compound	space group	theory	result
MoS₂Br₁₂	C2/m, #12	r²SCAN+U+rVV10	electron density of states mass 9.9 m_e; effective density of conduction states at 300 K 7.9e+20 per cm³; distance to the next conduction band of its spin 0.80 eV; hole mass 2.1 m_e; hole density of states mass 1.9 m_e; effective density of valence states at 300 K 6.6e+19 per cm³
SrMn₃O(PO₄)₃	P2₁/m, #11	r²SCAN+U	electron density of states mass 2.9 m_e; effective density of conduction states at 300 K 1.2e+20 per cm³; distance to the next conduction band of its spin 0.12 eV; hole mass 5.5 m_e; hole density of states mass 3.7 m_e; effective density of valence states at 300 K 1.8e+20 per cm³
NaSrTbCl₆	P3̄1c, #163	r²SCAN+rVV10	electron density of states mass 3.8 m_e; effective density of conduction states at 300 K 1.8e+20 per cm³; distance to the next conduction band 0.01 eV; hole mass 4.3 m_e; hole density of states mass 6.6 m_e; effective density of valence states at 300 K 4.3e+20 per cm³
NdGdH₂Cl₄	P6̄m2, #187	r²SCAN+rVV10	electron density of states mass 28 m_e; effective density of conduction states at 300 K 3.6e+21 per cm³; distance to the next conduction band of its spin 0.00 eV; hole mass 3.8 m_e; hole density of states mass 3.4 m_e; effective density of valence states at 300 K 1.5e+20 per cm³
K₄HBrCl₂	P2/m, #10	r²SCAN+rVV10	electron density of states mass 1.1 m_e; effective density of conduction states at 300 K 2.8e+19 per cm³; distance to the next conduction band 0.76 eV; hole mass 7.1 m_e; hole density of states mass 9.3 m_e; effective density of valence states at 300 K 7.1e+20 per cm³
Ba₃Si₂As₄	C2/c, #15	r²SCAN+rVV10	electron density of states mass 0.56 m_e; effective density of conduction states at 300 K 1.1e+19 per cm³; distance to the next conduction band 0.88 eV; hole mass 1.8 m_e; hole density of states mass 3.1 m_e; effective density of valence states at 300 K 1.4e+20 per cm³
Cs₂SiSe₂S	C2/m, #12	r²SCAN+rVV10	electron density of states mass 1.9 m_e; effective density of conduction states at 300 K 6.4e+19 per cm³; distance to the next conduction band 0.30 eV; hole mass 3.4 m_e; hole density of states mass 3.9 m_e; effective density of valence states at 300 K 1.9e+20 per cm³
CmH₂Cl	P3̄m1, #164	r²SCAN+rVV10	electron density of states mass 7.0 m_e; effective density of conduction states at 300 K 4.6e+20 per cm³; distance to the next conduction band of its spin 0.01 eV; hole mass 0.54 m_e; hole density of states mass 1.3 m_e; effective density of valence states at 300 K 3.8e+19 per cm³
Li₂BaPtCl₈	P1̄, #2	r²SCAN+rVV10	electron density of states mass 3.1 m_e; effective density of conduction states at 300 K 1.3e+20 per cm³; distance to the next conduction band 0.51 eV; hole mass 3.3 m_e; hole density of states mass 3.5 m_e; effective density of valence states at 300 K 1.7e+20 per cm³
Cs2Se3	Cmc21	r²SCAN+rVV10	electron density of states mass 0.78 m_e; effective density of conduction states at 300 K 1.7e+19 per cm³; distance to the next conduction band 1.12 eV; hole mass 3.5 m_e; hole density of states mass 4.8 m_e; effective density of valence states at 300 K 2.6e+20 per cm³
C₆H₃F₃	C2/c, #15	r²SCAN+rVV10	electron density of states mass 6.9 m_e; effective density of conduction states at 300 K 4.5e+20 per cm³; distance to the next conduction band 0.00 eV; hole mass 6.4 m_e; hole density of states mass 12 m_e; effective density of valence states at 300 K 9.9e+20 per cm³
GdScO₂	R3̄m, #166	DFT-r2SCAN	electron density of states mass 6.0 m_e; effective density of conduction states at 300 K 3.7e+20 per cm³; distance to the next conduction band of its spin 0.10 eV; hole mass 1.3 m_e; hole density of states mass 3.3 m_e; effective density of valence states at 300 K 1.5e+20 per cm³
K₂SbF₅	P2₁/c, #14	DFT-r2SCAN	electron density of states mass 2.5 m_e; effective density of conduction states at 300 K 1e+20 per cm³; distance to the next conduction band 0.06 eV; hole mass 8.5 m_e; hole density of states mass 10 m_e; effective density of valence states at 300 K 8.4e+20 per cm³
ZnBe2Se3	Cc	DFT-r2SCAN	electron density of states mass 0.44 m_e; effective density of conduction states at 300 K 7.4e+18 per cm³; distance to the next conduction band 0.73 eV; hole mass 0.63 m_e; hole density of states mass 1.3 m_e; effective density of valence states at 300 K 3.5e+19 per cm³
HgGeSe	Pmn21	r²SCAN+rVV10	electron density of states mass 0.64 m_e; effective density of conduction states at 300 K 1.3e+19 per cm³; distance to the next conduction band 0.00 eV; hole mass 0.53 m_e; hole density of states mass 1.6 m_e; effective density of valence states at 300 K 5.2e+19 per cm³
C₂₂H₂₈Br₂N₄O₂PdS₂	P1̄, #2	r²SCAN+rVV10	electron density of states mass 17 m_e; effective density of conduction states at 300 K 1.7e+21 per cm³; distance to the next conduction band 0.39 eV; hole mass 8.1 m_e; hole density of states mass 9.5 m_e; effective density of valence states at 300 K 7.4e+20 per cm³
Cs₂NbTe₃	Cmcm, #63	r²SCAN+rVV10	electron density of states mass 2.1 m_e; effective density of conduction states at 300 K 7.4e+19 per cm³; distance to the next conduction band of its spin 0.01 eV; distance to the conduction bottom of the other spin 0.09 eV; hole mass 11 m_e; hole density of states mass 10 m_e
LaAlO₃	P1̄, #2	DFT-r2SCAN	electron density of states mass 0.85 m_e; effective density of conduction states at 300 K 2e+19 per cm³; distance to the next conduction band 0.12 eV; hole mass 9.6 m_e; hole density of states mass 13 m_e; effective density of valence states at 300 K 1.2e+21 per cm³
TaHSe2	R3m	r²SCAN+rVV10	electron density of states mass 2.0 m_e; effective density of conduction states at 300 K 6.9e+19 per cm³; distance to the next conduction band 0.79 eV; hole mass 0.92 m_e; hole density of states mass 2.5 m_e; effective density of valence states at 300 K 1e+20 per cm³
MgTi₁₁O₂₀	Pm, #6	r²SCAN+U	electron density of states mass 9.5 m_e; effective density of conduction states at 300 K 7.3e+20 per cm³; distance to the next conduction band of its spin 0.00 eV; distance to the conduction bottom of the other spin 0.02 eV; hole mass 12 m_e; hole density of states mass 7.2 m_e
Ba₃SnS₅	I4/mcm, #140	r²SCAN+rVV10	electron density of states mass 0.79 m_e; effective density of conduction states at 300 K 1.7e+19 per cm³; distance to the next conduction band 0.09 eV; hole mass 0.95 m_e; hole density of states mass 0.95 m_e; effective density of valence states at 300 K 2.3e+19 per cm³
LiCuPa₂S₅	Cmc2₁, #36	DFT-r2SCAN	electron density of states mass 1.1 m_e; effective density of conduction states at 300 K 2.7e+19 per cm³; distance to the next conduction band of its spin 0.02 eV; hole mass 8.5 m_e; hole density of states mass 5.0 m_e; effective density of valence states at 300 K 2.8e+20 per cm³
Cs6PbBr8	R-3	r²SCAN+rVV10	electron density of states mass 8.5 m_e; effective density of conduction states at 300 K 6.2e+20 per cm³; distance to the next conduction band 0.01 eV; hole mass 12 m_e; hole density of states mass 9.3 m_e; effective density of valence states at 300 K 7.1e+20 per cm³
C₂₄H₄₄Cu₂O₁₀	P1̄, #2	r²SCAN+rVV10	electron density of states mass 19 m_e; effective density of conduction states at 300 K 2.1e+21 per cm³; distance to the next conduction band of its spin 2.71 eV; hole density of states mass 18 m_e; effective density of valence states at 300 K 1.9e+21 per cm³; distance to the next valence band of its spin 0.06 eV